Calculated properties

## Ir2Ni3 (R-3m), (10-11) surface, 9.1 Å film
DFT-LDA results
electron work function: 4.9 eV